r²SCAN gives B5 H2 In1 O10 (space group C2, monoclinic) a highest longitudinal-optic (LO) polar mode frequency of 2245 cm-1.